DFT results

Cs2YUSe4 (P2/m) was studied in r2SCAN+rVV10, where its Js equals 0.13 T. Hf2PdZnGe2 (Pmc21) was studied in DFT-r2SCAN, where its V/N equals 17 Å³/atom. Zr4AuC2P (P-6m2) was studied in DFT-r2SCAN, where its unscreened Drude plasma energy equals 3.01 eV, its unscreened plasma energy (minimum over polarisation directions) equals 1.67 eV, its first (lowest) plasmon energy equals 17.12 eV, its fraction of incident sunlight absorbed by an opaque specimen equals 47 %, its visible light transmittance of a 10 nm film equals 38 % and its hyperbolic bandwidth equals 0.00 eV. KCuPaS4 (P21/m) was studied in DFT-HSE06, where its calculated band gap with SOC equals 0.00 eV. Within r2SCAN+rVV10, CaAuBi2 (I4/mmm) is found to have an electric field gradient Vzz at Ca of -0.15 ×10²¹ V/m², an EFG asymmetry parameter η at the Ca site of 0.00, an unsigned quadrupole coupling constant (QCC) of Ca of 0.149 MHz and a position of the highest-frequency peak in the calcium NQR spectrum of 0.032 MHz. Within r2SCAN+rVV10, MgGa2Te3Se (P1) is found to have an electron effective mass along a direction 13° from [10−1] of 0.30 m0, an electron effective mass along a direction 17° from [111] of 0.44 m0 and a me* at 9° from b of 0.73 m0. Sr2MgAu2Zn (Ibam) was studied in DFT-r2SCAN, where its bare plasma frequency ωpl equals 4.27 eV, its root-mean-square Fermi velocity equals 5.40 ×10⁵ m/s, its ρ0λ product equals 16.3 ×10⁻¹⁶ Ω m², its min. plasma freq. equals 2.88 eV, its maximum plasma energy ħω_p equals 5.05 eV and its resistivity–mean free path product along the best axis equals 12.3 ×10⁻¹⁶ Ω m². Within r2SCAN+rVV10, Li4Ba3Sb4 (Immm) is found to have a mean Bader atomic volume of lithium of 4.2 Å3, a mean Bader atomic volume of barium of 29.0 Å3 and a mean Bader atomic volume of antimony of 52.6 Å3.